Simulation summary

Compound	Symmetry	Theory	Result
CaCoMnGe2	I-4m2	PET-OMat-S (machine-learned potential)	shear modulus (Hill average) 44.80 GPa; Young's modulus (Hill average) 114.5 GPa; elastic constant C11 139.4 GPa; elastic constant C12 46.64 GPa; elastic constant C13 67.09 GPa; elastic constant C33 136.7 GPa
tetragonal Ba1 Li2 O4 Sn1	I$\bar{4}$2m	GGA-PBEsol	shear modulus (Hill average) 31.24 GPa; Young's modulus (Hill average) 82.19 GPa; elastic constant C11 137.7 GPa; elastic constant C12 54.69 GPa; elastic constant C13 48.65 GPa
tetragonal Ag1 Ga1 N1 Sr1	P4/nmm	PET-MAD-S 1.6 (machine-learned potential)	shear modulus (Hill average) 34.81 GPa; Young's modulus (Hill average) 89.83 GPa; elastic constant C11 96.69 GPa; elastic constant C12 53.14 GPa; elastic constant C13 53.38 GPa; elastic constant C33 137.0 GPa
orthorhombic Ag2 Pt1 Zr1	Cmcm	MACE-MPA-0 (machine-learned potential)	shear modulus (Hill average) 37.69 GPa; Young's modulus (Hill average) 102.1 GPa; Poisson's ratio (Hill average) 0.354; longitudinal speed of sound in a polycrystal 3.819 km/s; transverse speed of sound in a polycrystal 1.813 km/s; elastic Debye temperature 231.0 K
TiWIr6	P4/mmm	PET-OMat-S (machine-learned potential)	shear modulus (Hill average) 209.0 GPa; Young's modulus (Hill average) 516.1 GPa; elastic constant C11 631.9 GPa; elastic constant C12 119.1 GPa; elastic constant C13 220.3 GPa; elastic constant C33 534.0 GPa
orthorhombic Al5 Bi3 Se3	Pmm2	SevenNet-l3i5 (machine-learned potential)	shear modulus (Hill average) 10.77 GPa; Young's modulus (Hill average) 28.48 GPa; highest zone-centre vibration of the computed cell 381.0 cm⁻¹; Poisson's ratio (Hill average) 0.322; longitudinal speed of sound in a polycrystal 2.911 km/s; transverse speed of sound in a polycrystal 1.491 km/s
rhombohedral Cd1 Hg3 Te5 Zn1	R3m	PET-OMat-S (machine-learned potential)	shear modulus (Hill average) 15.13 GPa; Young's modulus (Hill average) 39.43 GPa; elastic constant C11 56.41 GPa; elastic constant C12 22.08 GPa; elastic constant C13 19.99 GPa; elastic constant C33 63.60 GPa
trigonal C2 Ge2 Mn3 V1	P3m1	PET-OMat-S (machine-learned potential)	shear modulus (Hill average) 73.24 GPa; Young's modulus (Hill average) 191.3 GPa; elastic constant C11 259.5 GPa; elastic constant C12 110.2 GPa; elastic constant C13 120.9 GPa; elastic constant C33 255.7 GPa
NbPd6Sb	P4/mmm	PET-OMAD-S (machine-learned potential)	shear modulus (Hill average) 58.02 GPa; Young's modulus (Hill average) 156.9 GPa; elastic constant C11 243.9 GPa; elastic constant C12 128.5 GPa; elastic constant C13 151.0 GPa; elastic constant C33 246.2 GPa
rhombohedral ordered W$_{1.5}$Mo$_{1.5}$Al	R32	PET-OMAD-S (machine-learned potential)	shear modulus (Hill average) 131.4 GPa; Young's modulus (Hill average) 332.9 GPa; elastic constant C11 404.7 GPa; elastic constant C12 144.2 GPa; elastic constant C13 162.9 GPa; elastic constant C33 385.9 GPa
rhombohedral ordered HgS$_{0.25}$Te$_{0.75}$	R3m	Stillinger-Weber (force field)	shear modulus (Hill average) 15.88 GPa; Young's modulus (Hill average) 42.87 GPa; elastic constant C11 71.10 GPa; elastic constant C12 37.59 GPa; elastic constant C13 34.13 GPa; elastic constant C33 73.29 GPa
trigonal Al4 B1 In1 P6	P3m1	SevenNet-0 (machine-learned potential)	shear modulus (Hill average) 23.88 GPa; Young's modulus (Hill average) 65.14 GPa; elastic constant C11 113.4 GPa; elastic constant C12 59.25 GPa; elastic constant C13 53.92 GPa; elastic constant C33 163.9 GPa
trigonal Bi1 O6 Sb1 Sr1	P312	SevenNet-0 (machine-learned potential)	shear modulus (Hill average) 35.02 GPa; Young's modulus (Hill average) 91.45 GPa; elastic constant C11 169.5 GPa; elastic constant C12 84.57 GPa; elastic constant C13 47.44 GPa; elastic constant C33 79.73 GPa
GaAl2PSb2	P3m1	PET-OMAD-S (machine-learned potential)	shear modulus (Hill average) 28.63 GPa; Young's modulus (Hill average) 73.39 GPa; elastic constant C11 95.68 GPa; elastic constant C12 35.38 GPa; elastic constant C13 32.00 GPa; elastic constant C33 114.7 GPa
trigonal Ge2 O6 Sn1	P$\bar{3}$1m	GGA-PBEsol	shear modulus (Hill average) 115.1 GPa; Young's modulus (Hill average) 292.6 GPa; elastic constant C11 388.4 GPa; elastic constant C12 157.6 GPa; elastic constant C13 136.1 GPa
tetragonal Mo1 Ru1 Zr1	I4mm	PET-OMat-S (machine-learned potential)	shear modulus (Hill average) 51.07 GPa; Young's modulus (Hill average) 139.9 GPa; elastic constant C11 226.2 GPa; elastic constant C12 180.3 GPa; elastic constant C13 145.9 GPa; elastic constant C33 223.9 GPa
triclinic Al1 Ga1 N1 P1	P1	PET-MAD-S 1.6+D3(BJ) (machine-learned potential)	shear modulus (Hill average) 67.73 GPa; Young's modulus (Hill average) 170.9 GPa; highest zone-centre vibration of the computed cell 694.9 cm⁻¹; Poisson's ratio (Hill average) 0.261; Vickers hardness (empirical estimate) 10.23 GPa; longitudinal speed of sound in a polycrystal 7.302 km/s
cubic Al1 F6 La1	Fm$\bar{3}$m	SevenNet-l3i5 (machine-learned potential)	shear modulus (Hill average) 27.94 GPa; Young's modulus (Hill average) 75.11 GPa; elastic constant C11 192.2 GPa; elastic constant C12 24.53 GPa; elastic constant C44 10.45 GPa; Poisson's ratio (Hill average) 0.344
In5SnBi2SbTe	P1	GGA-PBEsol	shear modulus (Hill average) 15.94 GPa; Young's modulus (Hill average) 41.76 GPa; highest zone-centre vibration of the computed cell 181.2 cm⁻¹; energy of mixing from In5SnSb3Te and In5SnBi3Te in the P1 structure 0.592 meV/atom; Poisson's ratio (Hill average) 0.310; longitudinal speed of sound in a polycrystal 3.056 km/s
RuRh3	P-6m2	SevenNet-0 (machine-learned potential)	shear modulus (Hill average) 54.16 GPa; Young's modulus (Hill average) 151.8 GPa; elastic constant C11 323.9 GPa; elastic constant C12 219.7 GPa; elastic constant C13 214.8 GPa; elastic constant C33 358.9 GPa
rhombohedral Cd1 S2 Se2 Zn3	R3m	MACE-MPA-0+D3(BJ) (machine-learned potential)	shear modulus (Hill average) 21.68 GPa; Young's modulus (Hill average) 58.37 GPa; elastic constant C11 91.72 GPa; elastic constant C12 49.65 GPa; elastic constant C13 41.46 GPa; elastic constant C33 121.8 GPa
triclinic ordered Al$_{0.5}$Ga$_{1.5}$Te$_3$	P1	GGA-PBEsol	shear modulus (Hill average) 17.26 GPa; Young's modulus (Hill average) 42.73 GPa; highest zone-centre vibration of the computed cell 329.1 cm⁻¹; energy of mixing from Al2Te3 and Ga2Te3 in the Imm2 structure 1.276 meV/atom; Poisson's ratio (Hill average) 0.238; longitudinal speed of sound in a polycrystal 3.049 km/s
cubic La7 Tl1	Fm$\bar{3}$m	SevenNet-0 (machine-learned potential)	shear modulus (Hill average) 3.25 GPa; Young's modulus (Hill average) 9.38 GPa; elastic constant C11 32.30 GPa; elastic constant C12 25.10 GPa; elastic constant C44 3.04 GPa; Poisson's ratio (Hill average) 0.443
cubic In1 Lu1 Pd4	F$\bar{4}$3m	SevenNet-0 (machine-learned potential)	shear modulus (Hill average) 27.40 GPa; Young's modulus (Hill average) 77.27 GPa; elastic constant C11 165.8 GPa; elastic constant C12 132.2 GPa; elastic constant C44 38.06 GPa; Poisson's ratio (Hill average) 0.410